First-principles data

According to HSE06, C on Si's site near the interface of Al2O3 on 4H-SiC(0001) (1.0 Å into the 4H-SiC from interface 1, the Si face, (0001), of 4H-SiC against Al2O3, at a site bonded to 3 C + 1 O) (remark: one site in one model; shallow levels aren't counted; includes a wider rearrangement of the stack) has a stable charge with the Fermi level at the VBM of 4H-SiC of 0.00 e and a stable charge with the Fermi level at the CBM of 4H-SiC of -2 e.

At the HSE06 level, a regular C-C bond with added NH near the interface of SiO2 on the polar faces of 4H-SiC (model 4) (1.1 Å into the 4H-SiC from interface 1, the Si face, (0001), of 4H-SiC against SiO2) (remark: one site in one model; shallow levels aren't counted; a lower structure may be missing; the defect moves or rebonds away from this site; its depth differs with its charge) shows a stable charge with the Fermi level at the VBM of 4H-SiC of 1 e and a stable charge with the Fermi level at the CBM of 4H-SiC of 0.00 e.